Calculated properties

PBEsol run on Nb-Ni compound Nb5Ni (P4/mmm) finished: elastic constant C33 = 278.5 GPa, elastic constant C44 = 26.32 GPa, Poisson's ratio (Hill average) = 0.413, longitudinal speed of sound in a polycrystal = 5.177 km/s, transverse speed of sound in a polycrystal = 1.992 km/s, elastic Debye temperature = 264.8 K
Stillinger-Weber (force field) run on Hg2 S1 Te4 Zn3 (R3m) finished: shear modulus (Hill average) = 17.34 GPa, Young's modulus (Hill average) = 46.83 GPa, elastic constant C11 = 71.13 GPa, elastic constant C12 = 39.75 GPa, elastic constant C13 = 40.17 GPa, elastic constant C33 = 89.42 GPa